DFT results

When Hf2CoNi3Si4 [C222] is calculated with MACE-MPA-0 (machine-learned potential), the lowest optical-branch frequency at the BZ center (negative for an imaginary mode) is 75.15 1/cm. We ran PBE+D3(BJ) on AlB3P4 [#25] (at 1.5 GPa) and found that its lowest optical-branch frequency at the BZ center (negative for an imaginary mode) is -245.2 1/cm. We ran DFT (PBE) on NiCu2 [I4/mmm] (+0.8% biaxial strain in the (001) plane) and found that its lowest optical-branch frequency at the BZ center (negative for an imaginary mode) is 157.2 1/cm. We ran MACE-MPA-0 (machine-learned potential) on AgLiTaNbO6 [#146] and found that its lowest optical-branch frequency at the BZ center (negative for an imaginary mode) is 66.94 1/cm. We ran SevenNet-l3i5 (machine-learned potential) on Sr2RuNbO6 [#123] and found that its lowest optical-branch frequency at the BZ center (negative for an imaginary mode) is 73.12 1/cm. We ran DFT (PBEsol) on MgCuH3F [#38] and found that its lowest optical-branch frequency at the BZ center (negative for an imaginary mode) is 99.78 1/cm. We ran DFT (PBEsol) on InAl2As3 [#44] and found that its lowest optical-branch frequency at the BZ center (negative for an imaginary mode) is 64.70 1/cm. When ordered Cd0.5Zn0.5Se [#115] is calculated with PBEsol+U, the lowest optical-branch frequency at the BZ center (negative for an imaginary mode) is 54.26 1/cm. When NbMoN2 [#194] is calculated with DFT-LDA, the lowest optical-branch frequency at the BZ center (negative for an imaginary mode) is 139.5 1/cm. We ran DFT (PBEsol) on MgCdZn2S4 [P3m1] (+2% biaxial strain in the (0001) plane, other dimensions held) and found that its lowest optical-branch frequency at the BZ center (negative for an imaginary mode) is 43.81 1/cm. We ran DFT (PBEsol) on wurtzite AlP (+2.25% shear deformation between [11-20] and [0001]) and found that its lowest optical-branch frequency at the BZ center (negative for an imaginary mode) is 97.85 1/cm, its mean electronic dielectric constant ε_∞ is 8.416 and its mean long-wavelength refractive index is 2.901. Measurements on unstrained AlP (zinc-blende, F-43m) find an electronic permittivity of 7.5 and a refractive index of 2.99 (at 500 nm). We ran GFN1-xTB (tight binding) on AgCuCl2 [P3m1] and found that its lowest optical-branch frequency at the BZ center (negative for an imaginary mode) is 40.94 1/cm.